| Formula | Symmetry | System | Functional | Remark | Result |
|---|---|---|---|---|---|
| initially clean Ru(0001) after adsorption of 4.0 O atoms per nm² | - | removal of one surface atom as RuO3(g), 0.76 nm² surface cell | r2SCAN+rVV10 | not checked against measurements; an upper bound | E_removal (easiest site found, any ligands from the surface) 10.76 eV |
| nickel monoaluminide | Pm-3m, #221 | unsupported (111) film with a thickness of 1.07 nm, made, 13 atomic layers thick, Al-terminated top and bottom, current in the [10-1] direction at 300 K | RPBE on rescaled r2SCAN geometries | not checked against measurements | ballistic conductance per unit width G/W 9.89 G₀/nm; Sharvin conductance per unit area 0.701 ×10¹⁵ S/m²; ballistic conductance per unit area normalised by its bulk value 0.703; ratio of electrical conductivity to that of the bulk for a common constant relaxation time 0.712 |
| amorphous-phase Ga2O3 | - | Ga atom (bonded to 4 O; 2.97 Å from the defect) at interstitial H (charge -1; as H on metal; nearest metals Ga at 1.6 Å, Ga at 2.8 Å, Ga at 2.9 Å, Ga at 3.0 Å and Ga at 3.2 Å) | LAK on r2SCAN geometries | such values missed their lab check; a learned potential made the glass; usually not the lowest form at this charge | nuclear quadrupole coupling constant C_Q of ⁷¹Ga 22.8 MHz |
| amorphous SiO2 with an OH coverage of 4.1 nm⁻² | - | etch step (*O)2SiF(OH) + HCl(g) → (*O)2SiClF + H2O(g) (HCl replacing OH), reactant-state bonds at one Si centre: r(Si–F) = 1.59 Å, r(Si–O) = 1.59/1.61/1.63 Å, cell area = 1.45 nm² | HSE06-D3(BJ)//r2SCAN+rVV10 | r2SCAN+rVV10 missed its lab check on barriers; one patch of a glass that a learned potential made; one site of one small amorphous model; the reference surface relaxed to a lower form; the surface is metastable, as it has a lower form | ΔE‡ relative to the adsorbed state 0.80 eV; ETS − E_separated reactants 0.45 eV; reverse activation energy from the adsorbed products 0.67 eV; overall activation energy with desorption included, taken as the largest climb from any state to a later one 0.80 eV |
| MoCl4* + SiCl3* → MoCl3* + SiCl4* on tetragonal MoSi2(112) (Si termination) | - | - | rev-vdW-DF2 | this method missed its lab check; the surface itself rearranges; only an estimate, as no saddle converged | activation energy Ea (reference: reactants adsorbed separately) 1.21 eV |
| Ga dangling bond with two As and one O back-bond near the Al2O3/Ga-terminated GaAs(001) interface | - | 0.8 Å into the GaAs from interface 1, the upper cation-terminated (001) face of GaAs against Al2O3, total charge 0, reaction: Ga-H + HF → Ga-F + H2 | r2SCAN | one path at one site in one model; the start is hardly a minimum; the products have a lower arrangement; only H's modes are counted, with one too many at the saddle; not checked against measurements | zero-point energy contribution to the forward reaction barrier for hydrogen (¹H) 0.001 eV; zero-point vibrational energy (ZPVE) correction to the forward barrier height, deuterium case 0.001 eV; ZPE correction to the reverse activation energy (H) 0.073 eV; zero-point vibrational energy correction to the reverse activation barrier, deuterium isotope 0.051 eV; zero-point energy of the products minus that of the reactants, with hydrogen -0.072 eV; ZPE correction to ΔE_rxn with D in place of H -0.051 eV |
| clean (0001) facet of Co | - | reaction Ru(tmm)(CO)3 → Ru(tmm)(CO)2* + CO* (Ru(tmm)(CO)3 = tricarbonyl(trimethylenemethane)ruthenium) at a full inhibitor layer of acetylacetone (enol) (bound by Hacac → C5H7O2* + ½ H2; 2.7 per nm²), 1.47 nm² slab cell, gas phase at 10 Pa | transition-state theory on r2SCAN+rVV10 | not checked against measurements; from a constrained structure, not a true saddle; the inhibitors move aside, over an unknown barrier; the product can fall back, so it assumes a further step that takes 1 s; with estimated vibrations | log10(r_net / s⁻¹) per site at 150 °C, competing reactions neglected -15.6; log10(r_net / s⁻¹) per site at 250 °C, competing reactions neglected -13.1; log10(r_net / s⁻¹) per site at 350 °C, competing reactions neglected -13.2 |
| dissociation of adsorbed WCl6 into adsorbed WCl5 and Cl on W(110) | - | - | rev-vdW-DF2 | it probably has a faster way to split | length of the breaking W-Cl bond in the transition state 3.34 angstrom; rigid-slab imaginary frequency at the first-order saddle point, given as a positive number 47 cm⁻¹; Q_ads^TS (Bader, net) -1.20 e; zero-point energy correction to the forward activation energy -0.01 eV |
| reaction Al(iPr-amd)I* → AlI* + iPr-amd* on Al/Co-terminated CoAl(110) | - | iPr-amd: N,N'-diisopropylacetamidinate | rev-vdW-DF2 | this method puts whole depositions too far uphill; a bond is so stretched that an adsorbate may be little more than its pieces | ΔEr (each adsorbed species calculated separately) 1.03 eV |
| hexagonal ZnO (P63mc) with Ge substituting for 2.78% of the Zn atoms (1.2×10²¹ cm⁻³) | - | periodic charge-neutral doping, pristine r2SCAN lattice constants | r2SCAN | not checked against measurements | mean linear strain ε_lin if the fixed-cell constraint were released 0.268 %; eigenstrain along the c axis 0.450 %; stress-free strain perpendicular to c 0.177 %; linear lattice strain per unit dopant concentration 2.28 Å^3; calculated energy gap change attributable purely to doping-induced lattice strain -0.015 eV |
| the aqueous oxidation of the Ge-Si bond of GeH-Si at a corner of a ten-atom cage cut from silicon and capped with H, as on a (111) face, with Si elsewhere (a cluster model of SiGe) by peracetic acid | - | 3 further explicit waters, etchant at 1 mol/L, multistep oxidation | ωB97M-V/C-PCM//B3LYP-D4 | this method missed its lab check | G(reactant complex) − G(separated reactants) at 25 °C 35.4 kJ/mol; G(TS1) − ΣG(isolated reactants) at 25 °C (Si–O bond formation and 2 H transfers) 107.9 kJ/mol; ΔG (separated reactants → intermediate, bond uncleaved, T = 25 °C) 107.6 kJ/mol; Gibbs energy of the second transition state relative to the separated reactants (Ge-O forms, Ge-Si breaks, O-O breaks and 2 H transfers, 25 °C) 129.5 kJ/mol; ΔG(separated reactants → product complex) at 25 °C -369.2 kJ/mol |
| beta-silicon nitride | - | C incorporated on the N sublattice neighboring a H interstitial, charge -1, spin 1/2, on the N site with 3 Si at a mean 1.74 Å, about Cs symmetry, nucleus: Si with 4 N at 1.71 to 1.73 Å, 3.11 Å from the atom with the most spin, mean of 2 alike | r2SCAN on HSE06 geometries | this charge is never the stable one; the isotropic part lacks core polarization | ²⁹Si isotropic hf coupling (Axx + Ayy + Azz)/3 -95.4 MHz; silicon-29 dipolar hyperfine coupling constant (A∥ − A_iso)/2 -4.04 MHz |
| amorphous In-Ga-Zn oxide (In:Ga:Zn = 3:1:2) | - | In atom (bonded to 5 O at 2.04 to 2.26 Å), defect-free, quenched sample 4 | HSE06 on r2SCAN geometries | such values missed their lab check, which had only other elements; a learned potential made the glass; the sign means little, as η is near 1 | ¹¹⁵In quadrupole coupling C_Q (eQV_zz/h) 238 MHz |
| a vacancy of Ga in free-standing monolayer GaS | - | - | r2SCAN+rVV10 | such values missed their lab check | charge-state transition level (1+/1-) referenced to the VBM 0.62 eV; charge-state transition level (1+/1-) under the CBM 2.18 eV; (+1/-1) transition level referenced to vacuum -5.87 eV |
| reaction Al(CH3CH(CH2)CH3)(Cp)* → Al(CH3CH(CH2)CH3)* + (Cp)* on Al-terminated Al3Ta(110) | - | - | rev-vdW-DF2 | - | length of the breaking Al-C bond in the transition state 2.69 angstrom; rigid-slab imaginary frequency at the first-order saddle point, given as a positive number 60 cm⁻¹; Q_ads^TS (Bader, net) -0.36 e; zero-point energy correction to the forward activation energy -0.02 eV |
| gas-phase ligand exchange Ru(C2H5)Cp(CO)2 + BH3 → RuHCp(CO)2 + BH2CH2CH3 | - | - | PBE0-D3(BJ)//ωB97X-D3(BJ) | not checked against measurements; part of the path wasn't followed, so the barrier may be higher | enthalpy barrier at 298 K with respect to the free reactants on the singlet potential energy surface 66.0 kJ/mol |